Simulation summary

According to PBE, the neutral point defect Va_{As} in orthorhombic AsGa3Sb2 (space group Imm2) (relative to the pure elements, supercell of 30 atoms) has an energy of formation of 2.79 eV. According to TPSS, the neutral point defect S_{i} in tetragonal silicon disulfide (space group I-42d) (supercell of 24 atoms, under sulfur-rich conditions) (remark: doubtful: it includes the strain energy of another functional's geometry) has an energy of formation of 1.70 eV. At the PBE level, the neutral point defect Va_{Si} (site 1 of 4) in monoclinic GeN4Si2 (space group Pm) (relative to the pure elements, supercell of 28 atoms) shows an energy of formation of 11.12 eV. At the PET-OMAD-S (machine-learned potential) level, the neutral point defect Va_{Te} in trigonal SSe2Sn2Te (space group P3m1) (relative to the pure elements, supercell of 24 atoms) (remark: doubtful: it includes the strain energy of another functional's geometry) shows an energy of formation of 0.49 eV. According to PBEsol, the neutral point defect Va_{Ta} in rock-salt tantalum carbide (space group Fm-3m) (supercell of 32 atoms, under carbon-rich conditions) has an energy of formation of 3.22 eV. According to PBE, the neutral point defect Va_{Cu} (2-fold site) in paramelaconite (Cu4O3) (supercell of 28 atoms, under copper-rich conditions) has an energy of formation of 0.57 eV. At the r2SCAN level, the neutral point defect As_{Ga} (site 1 of 7) in triclinic As3Ga7Sb4 (space group P1) (relative to the pure elements, supercell of 28 atoms) shows an energy of formation of 1.82 eV. At the r2SCAN+D3(BJ) level, the neutral point defect Va_{Al} in monoclinic AlPSe4 (space group C2) (relative to the pure elements, supercell of 36 atoms) shows an energy of formation of 4.07 eV.